DFT results

With r²SCAN, we obtain for monoclinic CKLiN2 (P2/c, No. 13) a formation enthalpy of -0.63 eV/atom. Calculations on CHCl3 (Pnma) with r2SCAN+rVV10 yield a formation enthalpy of -0.35 eV/atom.